| Crystal | Space group | Case | Functional | Remark | Result |
|---|---|---|---|---|---|
| zirconium(III) nitride | Fm-3m, #225 | K substitutional on Zr (K(Zr)), element-rich limits at μi = μi(pure element) or where a vacancy formation energy reaches zero, other compounds neglected | PBEsol on r2SCAN geometries | not checked against measurements | solution energy (Zr-rich, K from bulk K) 4.30 eV; solution energy (N-rich, K from bulk K) 1.32 eV |
| IrO2 | P42/mnm | interstitial B, most stable site, B next to 4 O, B taken from B2H6 with release of H2 | r2SCAN | not checked against measurements | solution energy (without zero-point energy) -0.45 eV; solution energy (with zero-point energy) -0.75 eV |
| an extra Mn atom in amorphous InGaZnO4 | - | charge +4, Fermi level at mid-gap, mean over cells' lowest sites | r2SCAN | not checked against measurements; a learned potential made the glass | solution energy (against bulk Mn) -3.56 eV; solution energy (against a free Mn atom) -6.79 eV |
| molybdenum monocarbide | P-6m2, #187 | Ga substitutional on C (Ga(C)), element-rich limits at μi = μi(pure element) or where a vacancy formation energy reaches zero, other compounds neglected | PBEsol on r2SCAN geometries | not checked against measurements | solution energy (Mo-rich, Ga from bulk Ga) 4.40 eV; solution energy (C-rich, Ga from bulk Ga) 4.85 eV |
| tantalum nitride (Ta5N6) | P63/mcm, #193 | F interstitial (F(i)), F absorbed from F2 gas into its preferred site, coordinated to 6 N and 2 Ta | r2SCAN | not checked against measurements; the real crystal is probably full of vacancies, unlike this ideal one | solution energy (without zero-point energy) -0.33 eV; solution energy (with zero-point energy) -0.29 eV |
| a-SiO2 with one OH per six Si and one extra Ir atom | - | charge state -1, EF at midgap, averaged over the lowest-energy site of each cell | r2SCAN+rVV10 on r2SCAN geometries | not checked against measurements; the glass is a bond-switching model | solution energy (against bulk Ir) 4.84 eV; solution energy (against a free Ir atom) -2.74 eV |
| added Pd atom in a-Ta50N32O18 | - | starting positions at the largest voids, after relaxation, mean over sites | PBEsol on r2SCAN geometries | not checked against measurements; a learned potential made the glass; the glass settled further at some sites | solution energy (against bulk Pd) 0.87 eV |
| cobalt disilicide | Fm-3m, #225 | one B atom captured by the Co monovacancy, B coordinated by 8 Si, vacancy formation energy included, referenced to α-rhombohedral B and elemental Co | r2SCAN+rVV10 on rescaled r2SCAN geometries | not checked against measurements | solution energy (without zero-point energy) 1.36 eV |
| Ni2Si | Pnma | interstitial Sb | optB86b-vdW on r2SCAN geometries | not checked against measurements; it pushes an atom of Si off its site | solution energy (against bulk Sb) 5.35 eV |
| amorphous GeS2 | - | one CO molecule, at one cell's lowest site, centred 3.59 Å from the nearest atom of the undisturbed glass, closest contact O to S 3.32 Å | rev-vdW-DF2 on r2SCAN+rVV10 geometries | not checked against measurements; a learned potential made the glass | solution energy (from the free gas, negative if bound) -0.28 eV |
| dipalladium silicide | P-62m, #189 | one C atom captured by the Si monovacancy, the lowest of the inequivalent Si sites, C coordinated by 6 Pd, vacancy formation included, C referenced to diamond, removed Si to the pure element | RPBE on rescaled r2SCAN geometries | not checked against measurements | solution energy (without zero-point energy) 4.13 eV |
| extra nickel atom in amorphous hydrogenated silicon carbide (a-SiC:H) with H content of 42% | - | charge state -1, EF at midgap, averaged over the lowest-energy site of each cell | r2SCAN | not checked against measurements; the glass is a bond-switching model | solution energy (against bulk Ni) 1.46 eV; solution energy (against a free Ni atom) -3.13 eV |
| additional calcium atom in an amorphous SiOCN matrix containing 11% hydrogen | - | charge state +2, EF at midgap, averaged over the lowest-energy site of each cell | DD-PBE0 on r2SCAN geometries | not checked against measurements; the glass is a bond-switching model | solution energy (against a free Ca atom) -3.51 eV |
| dititanium nitride | P42/mnm, #136 | one S atom captured by the N monovacancy, S neighboring 6 Ti, incl. N vacancy formation, μ_S from S2(g), μ_N from pure N | RPBE on rescaled r2SCAN geometries | not checked against measurements | solution energy (without zero-point energy) 1.57 eV; solution energy (with zero-point energy from r2SCAN) 1.63 eV |
| tantalum nitride (Ta4N5) | I4/m, #87 | B interstitial (B(i)), preferred site, B with 3 N nearest neighbors, B2H6 as B source and H2 as by-product | r2SCAN+rVV10 on rescaled r2SCAN geometries | not checked against measurements | solution energy (without zero-point energy) 2.95 eV; solution energy (with zero-point energy from r2SCAN) 2.65 eV |
| added La atom in a-Ni50Ta50 | - | starting positions at the largest voids, after relaxation, mean over sites | PBEsol on r2SCAN geometries | not checked against measurements; a learned potential made the glass | solution energy (against bulk La) 2.49 eV; solution energy at the easiest hop's saddle (against bulk La) 4.27 eV |